Calculated properties

HSE06 on r2SCAN geometries run on InGaZnO4 quenched into the amorphous state at 270 K ps⁻¹, H atom (neighbours Zn at 1.66 Å (which has 3 O), Zn at 1.66 Å (3 O); nearest O at 2.66 and 2.76 Å) at an O vacancy with one H 3.5 Å away (charge -1; as H on metal; the missing O was bonded to 1 In and 3 Zn; the metals nearest to the vacant site are In at 1.6 Å, In at 1.8 Å, Zn at 2.0 Å, Zn at 3.6 Å and In at 3.9 Å) (remark: such values missed their lab check, which had only other elements; a learned potential made the glass; metals trap two of the electrons, and in HSE06 such forms are almost never as stable as charge +1; includes a lasting rearrangement of the glass) finished: quadrupole coupling C_Q of ²H = 0.068 MHz, field-gradient asymmetry η = 0.48
PBEsol (partly with r2SCAN force constants) + T-matrix and Boltzmann transport run on cubic aluminum antimonide, Cl_Sb, charge state 0, off-center Cl resembling a vacancy-interstitial pair, defect density 1e20 cm⁻³ (remark: the same calculation in r2SCAN missed its lab check; rough, as a distortion around the defect is nearly unstable) finished: mean phonon-defect scattering rate from the mass change alone (0.5 THz) = 0.040 ns⁻¹, mean phonon-defect scattering rate from the mass change alone (1 THz) = 0.69 ns⁻¹, mean phonon-defect scattering rate from the mass change alone (1.5 THz) = 6.2 ns⁻¹, mean phonon-defect scattering rate from the mass change alone (2 THz) = 28 ns⁻¹, mean phonon-defect scattering rate from the mass change alone (3 THz) = 87 ns⁻¹